When a substitutional arsenic atom next to a substitutional platinum atom in Si-I (charge -1, spin 1, about C3v symmetry, nucleus: Pt with 3 Si at 2.31 Å and 1 As at 2.42 Å, part of the defect and with the most spin) is calculated with HSE06 hybrid DFT (remark: transition-metal guests' couplings missed their lab check; the ground state is unsure; sensitive to the k-mesh; much of the isotropic part may be the PAW potential's error; the orbital term is left out, and may be large), the isotropic hfcc for ¹⁹⁵Pt is -321 MHz.